First-principles data

clean (10-10) face of InN, neutral As atom on N's site, 1.61 nm² simulation cell; r2SCAN+rVV10; bond-averaged d(As–host) for As in the surface atomic layer 2.60 Å; average bond length between As in the second atomic layer and its host neighbors 2.55 Å; mean distance from As in the third atomic layer to its bonded host neighbours 2.54 Å; average bond length between As and its host neighbors in the fourth atomic layer 2.50 Å; average As–host bond length for As in the sixth atomic layer 2.50 Å